Calculated properties

We ran PBE0-D3(BJ) on r2SCAN+rVV10 geometries on the reaction Si-O + NH3 → Si-NH2 + H-O of one molecule with one Si-O bond in B- and P-doped silica glass with B:P:Si = 3:2:14 (simulated as Si₂₈B₆P₄O₇₅) (at one 1.63 Å bond in a linkage with Si–O–P angle 151°, chosen for a low saddle-point energy, nearest neighbours 4 O for the attacked Si and 1 P plus 1 Si for the leaving O) (remark: barely checked against measurements; the glass is a bond-switching model; probably about 0.2 eV too low, to judge by coupled cluster on molecules) and found that its barrier height ΔE‡ relative to the infinitely separated molecule and glass is 0.10 eV and its E_act with respect to the molecule's most favorable state next to the bond is 0.63 eV.
We ran r2SCAN+rVV10 on TaCl₅ adsorbed on an α-cristobalite SiO₂(101) slab carrying 4.9 Si-CH₃ per nm² (undissociated, 0.61 molecules/nm²) and found that its net Bader charge of the adsorbate is -0.02 e and its vacuum level shift ΔE_vac due to adsorption is 0.06 eV.
We ran harmonic transition-state theory on rev-vdW-DF2 on the dissociation of adsorbed EtCp into cyclo[C(CHCH₃)CHCHCHCH]* and H* on the Rh(111) surface (remark: this method missed its lab check on barriers) and found that its log10 of the forward rate constant in s⁻¹ at 200 °C is 10.3, its log10 of the forward rate constant in s⁻¹ at 300 °C is 10.8, its log10 of the forward rate constant in s⁻¹ at 400 °C is 11.2 and its log10 of the backward rate constant in site⁻¹ s⁻¹ at 300 °C and unit coverages is 6.1.
When an antiparallel bilayer of WSi2N4 in AbBcBbA AcCbCcA stacking (registry given bottom first, anions in caps) is calculated with DFT (LDA) (remark: not checked against measurements), the energy relative to AbBcBbA BaAcAaB stacking is 61.97 meV per unit cell and the interlayer distance between facing atomic planes is 3.604 angstrom.